Simulation summary

Task: estimate the r2SCAN meta-GGA result for Cs2KMoBrCl5 (space group I4mm, No. 107).
Answer: formation enthalpy -1.86 eV per atom

Task: estimate the SevenNet-l3i5 (machine-learned potential) result for Cu3Pt3NiSn (space group Amm2).
Answer: formation enthalpy -0.19 eV per atom

Q: What does r2SCAN+rVV10 give for MgSc2O (space group R-3m, No. 166)?
A: The formation enthalpy is -1.63 eV per atom.

Q: What does DFT (PBEsol) give for Ca2Ti2O5 (space group P4/mmm)?
A: The formation enthalpy is -2.98 eV per atom.

Q: What does r2SCAN+rVV10 give for tungsten(V) oxytrichloride (space group C2/m, No. 12)?
A: The formation enthalpy is -1.40 eV per atom.
Experimentally, WOCl3 (phase not stated) has a formation enthalpy of -694.1 kJ/mol (single crystal).

Task: estimate the LAK result for Hf3B2 (space group P4/mbm, No. 127) (remark: doubtful: it includes the strain energy of another functional's geometry).
Answer: formation enthalpy -0.42 eV per atom

Q: What does r2SCAN+D3(BJ)-ATM give for silver metagermanate (space group Imm2, No. 44) (remark: doubtful: it includes the strain energy of another functional's geometry)?
A: The formation enthalpy is -0.90 eV per atom.

Q: What does BEEF-vdW give for Rh3NiGa2 (space group P-3m1, No. 164)?
A: The formation enthalpy is -0.49 eV per atom.

Q: What does RPA@PBEsol give for TaMnNi2 (space group I4/mmm) (remark: doubtful: it includes the strain energy of another functional's geometry)?
A: The formation enthalpy is -0.17 eV per atom.

Q: What does r2SCAN+rVV10 give for SbICl6 (space group P-421m, No. 113) (remark: doubtful: it includes the strain energy of another functional's geometry)?
A: The formation enthalpy is -0.65 eV per atom.

Q: What does DFT (PBEsol) give for MgY2Ni4Si3 (space group P-4m2)?
A: The formation enthalpy is -0.75 eV per atom.

Q: What does r2SCAN meta-GGA give for Mo2RhAg5 (space group Amm2, No. 38)?
A: The formation enthalpy is 0.59 eV per atom.

Q: What does DFT (PBEsol) give for Au8Zn2Cd (space group C2/m)?
A: The formation enthalpy is -0.15 eV per atom.

Q: What does DFT (PBEsol) give for MgAl2SnO6 (space group R3, No. 146)?
A: The formation enthalpy is -2.64 eV per atom.

Q: What does DFT (PBEsol) give for neptunium monoantimonide (space group P4/mmm, No. 123)?
A: The formation enthalpy is -0.01 eV per atom.

Q: What does DFT-LDA give for Ti2In3 (space group P4/m, No. 83)?
A: The formation enthalpy is -0.21 eV per atom.

Q: What does r2SCAN meta-GGA give for AgAlSnO4 (space group I-4, No. 82)?
A: The formation enthalpy is -1.78 eV per atom.

Q: What does DFT (PBEsol) give for Co5PdMn2 (space group R3m, No. 160)?
A: The formation enthalpy is 0.08 eV per atom.

Task: estimate the r2SCAN meta-GGA result for Ta3Nb5N8 (space group P3m1, No. 156).
Answer: formation enthalpy -1.37 eV per atom

Q: What does DFT-LDA give for Au3AgIn2 (space group P3m1, No. 156) (remark: doubtful: it includes the strain energy of another functional's geometry)?
A: The formation enthalpy is -0.03 eV per atom.

Task: estimate the r2SCAN meta-GGA result for Ba4Zr3Te10 (space group I4/mmm).
Answer: formation enthalpy -1.43 eV per atom

Q: What does HSE06 hybrid DFT give for WAlSe4 (space group Pmmm) (remark: doubtful: it includes the strain energy of another functional's geometry)?
A: The formation enthalpy is -0.29 eV per atom.

Q: What does PET-MAD-S 1.6+D3(BJ) (machine-learned potential) give for Ba2SrPbS4 (space group P2/m, No. 10)?
A: The formation enthalpy is -2.10 eV per atom.

Q: What does DFT-LDA give for NaSbTe2 (space group P1) (P1 order with 58% unlike pairs) (remark: doubtful: it includes the strain energy of another functional's geometry)?
A: The formation enthalpy is -0.41 eV per atom.